Calculated properties

Compound & Case & Functional & Remark & Result \\
\hline
chlorine diffusion along the Σ11 (113)[1$\bar{1}$0] symmetric tilt grain boundary in face-centered cubic silver & - & RPBE & the same calculation in r2SCAN missed its lab check & substitutional chlorine energy relative to the most stable chlorine state there 0.00 eV; substitutional chlorine–silver vacancy pair energy relative to the most stable chlorine state there 0.16 eV; energy of the Cl interstitial/interstitialcy relative to the lowest-energy Cl configuration there 1.12 eV \\
Cl diffusion along the coincidence interface of Cu(111) with Al-terminated wurtzite AlN(0001) & near-coincidence 13:9 cell, rotated through 13.9°, AlN layer under -2.2% and -2.2% in-plane strain & DFT (r2SCAN) & this method missed its lab check; an idealized interface & substitutional chlorine energy relative to the most stable chlorine state there 0.00 eV; substitutional chlorine–copper vacancy pair energy relative to the most stable chlorine state there 0.48 eV; energy of the Cl interstitial/interstitialcy relative to the lowest-energy Cl configuration there 1.68 eV \\
Cl diffusion along the coincidence interface of Ir(111) with N-terminated wurtzite AlN(000-1) & near-coincidence 4:3 cell, rotated through 30°, AlN layer under 1% and 1% in-plane strain & DFT (r2SCAN) & this method missed its lab check; an idealized interface & substitutional chlorine energy relative to the most stable chlorine state there 0.06 eV; energy of the Cl interstitial/interstitialcy relative to the lowest-energy Cl configuration there 0.00 eV \\